{"formula": "Ta2WMoC2", "sg": "Pm", "xc": "DFT-PBEsol", "ρ(300 K) [uOhm cm]": 13}
{"formula": "rhombohedral BiAlO3", "sg": "R3c", "xc": "hybrid DFT (HSE06)", "E_f [eV per atom]": -2.1}
{"formula": "TaCu3", "sg": "Pm-3m", "xc": "rev-vdW-DF2", "bulk modulus B [GPa]": 164}
{"formula": "PbSe", "sg": "I4/mmm", "xc": "rVV10", "max. Γ phonon freq. (computed cell) [cm⁻¹]": 127.7}
{"formula": "La6Al3ZnCd2", "sg": "Cmmm", "xc": "vdW-DF3-opt2", "E_f [eV per atom]": -0.4}
{"formula": "HfVSi2C4", "sg": "P3m1", "xc": "DFT-PBEsol", "E_f [eV per atom]": 0.0}
{"formula": "NaCuC2", "sg": "P4/mmm", "case": "-1% isotropic strain within the (110) plane", "xc": "DFT-PBEsol", "V/N [Å³ per atom]": 17}
{"formula": "Cs2RbTlCl4", "sg": "I4/mmm", "xc": "DFT-PBEsol", "elastic modulus C33 [GPa]": 37.40, "elastic modulus C44 [GPa]": 4.01, "max. Γ phonon freq. (computed cell) [cm⁻¹]": 137.4, "polycrystalline Poisson's ratio ν (Hill average)": 0.311, "polycrystalline longitudinal sound velocity [km s⁻¹]": 2.605, "polycrystalline shear wave velocity [km s⁻¹]": 1.363}
{"formula": "BaRhIrGa2", "sg": "I-4m2", "xc": "r2SCAN+rVV10+SOC", "V/N [Å³ per atom]": 20}
{"formula": "RuPt", "sg": "Pm-3m", "xc": "rev-vdW-DF2", "DOS near EF (about ±0.2 eV) [states/eV per atom]": 1.492, "mean Fermi velocity ⟨vF⟩ [10⁵ m/s]": 3.869}
{"formula": "LaSeCl", "sg": "Pmmn", "xc": "DFT (LDA)", "remark": "without LO-TO splitting", "highest optical phonon frequency at Γ [cm⁻¹]": 204}
{"formula": "ReMo3Se8", "sg": "P-6m2", "xc": "GFN1-xTB (tight binding)", "remark": "doubtful: it relaxed to a cell whose proportions differ from the given one's by over 8%", "V/N [Å³ per atom]": 20}
{"formula": "BeCdSi2As4", "sg": "I-4", "case": "-1.5% uniaxial strain along [001]", "xc": "WC", "V/N [Å³ per atom]": 21}
{"formula": "Hf2As2Se", "sg": "P-3m1", "xc": "PET-MAD-S 1.6 (machine-learned potential)", "elastic modulus C11 [GPa]": 80.19, "elastic modulus C12 [GPa]": 77.95, "elastic modulus C13 [GPa]": 50.66, "elastic modulus C33 [GPa]": 130.3, "elastic modulus C44 [GPa]": 15.78}
{"formula": "GdVO4", "sg": "P4/nbm", "case": "uniaxial [110] strain of -3%, laterally clamped", "xc": "PBEsol+U", "total magnetic moment per atom [μ_B/atom]": 1.2}
{"formula": "Li3Tl", "sg": "Fm-3m", "case": "+1% isotropic strain within the (111) plane", "xc": "PET-OMAD-S (machine-learned potential)", "energy relative to the unstrained structure [meV atom⁻¹]": 0.658, "mean in-plane stress (negative in compression) [GPa]": 0.594}